| Crystal | Space group | Case | Theory | Remark | Result | measured |
|---|---|---|---|---|---|---|
| NaLaTi2O6 | P4/mmm | fixed NaLaZr2O6 cell | DFT (PBE) | doubtful | harmonic mean of the directional hole effective masses 1.648 m0 | - |
| ScLuTa2O8 | P2 | - | DFT (PBEsol) | doubtful | harmonic mean of the directional hole effective masses 2.066 m0 | - |
| Ba3HfTi2O9 | Amm2 | ε_[001] = +1%, uniaxial | DFT (PBE) | doubtful | harmonic mean of the directional hole effective masses 1.604 m0 | - |
| PbCdI4 | P3m1 | - | PBEsol+D3 | - | harmonic mean of the directional hole effective masses 0.864 m0 | - |
| Ba3Ti2PbO9 | Amm2 | - | r2SCAN meta-GGA | - | harmonic mean of the directional hole effective masses 1.511 m0 | - |
| Y2HfTiO7 | Cm | +1% biaxial strain parallel to (100) | DFT (PBEsol) | - | harmonic mean of the directional hole effective masses 1.473 m0; energy relative to the unstrained structure 0.965 meV/atom; mean in-plane normal stress in the tension-positive convention 1.196 GPa | - |
| BaPSe3 | P2_1/c | - | DFT (PBE) | doubtful | harmonic mean of the directional hole effective masses 1.038 m0 | - |
| Mg2SSe | P3m1 | - | GLLB-SC | - | harmonic mean of the directional hole effective masses 0.921 m0 | - |
| TiSiO4 | P2 | - | DFT (PBEsol) | doubtful | harmonic mean of the directional hole effective masses 2.165 m0 | - |
| Pb3ZnS4 | R-3m | - | DFT (PBE) | - | harmonic mean of the directional hole effective masses 0.191 m0 | - |
| InGa2AlSe4 | P3m1 | +2% biaxial strain in the (0001) plane | PBE+D3(BJ) | - | harmonic mean of the directional hole effective masses 0.183 m0; energy relative to the unstrained structure 5.974 meV/atom; mean in-plane normal stress in the tension-positive convention 1.862 GPa | - |
| LiGaC | F-43m | - | WC | - | harmonic mean of the directional hole effective masses 0.259 m0 | - |
| NaCO2 | P21/c | -1% uniaxial strain along [010] | GLLB-SC | doubtful: the differences between the cells may be largely numerical noise or rounding | harmonic mean of the directional hole effective masses 3.506 m0 | - |
| Ga5Al3S8 | P3m1 | - | PBE+D3(BJ) | - | harmonic mean of the directional hole effective masses 0.573 m0 | - |
| zhangpeishanite (BaFCl) | - | - | r2SCAN meta-GGA | - | harmonic mean of the directional hole effective masses 1.605 m0; melting point 1164 K | melting point 1281 K (PbFCl type) |
| Cd3Zn3STe5 | Cm | -1% biaxial strain parallel to (001) | DFT-LDA | - | harmonic mean of the directional hole effective masses 0.190 m0; energy relative to the unstrained structure 1.692 meV/atom; mean in-plane normal stress in the tension-positive convention -0.958 GPa | - |